Simulation summary

N12-SX predicts that Cs2MgPbP2 in P-4m2, No. 115 has a computed electronic band gap of 0.00 eV. r2SCAN+rVV10 predicts that VRu5ZrN7 in R3m, No. 160 has a magnetic moment per atom of 0.21 Bohr magnetons per atom. r2SCAN gives BeCd2Se2Te in P3m1 (remark: without LO-TO splitting) a highest-frequency Γ mode without LO–TO splitting of 506 cm^-1. r2SCAN gives V2GaB in P63/mmc, No. 194 (lattice fixed to that of V2GaC) a density of states within about 0.2 eV of the Fermi energy of 0.311 states/eV per atom, an arithmetic mean of the Voigt and Reuss shear moduli of 126.8 GPa, a VRH Young's modulus of 315.9 GPa, an elastic stiffness c11 of 344.9 GPa, an elastic stiffness c12 of 130.8 GPa and an elastic stiffness c13 of 140.7 GPa.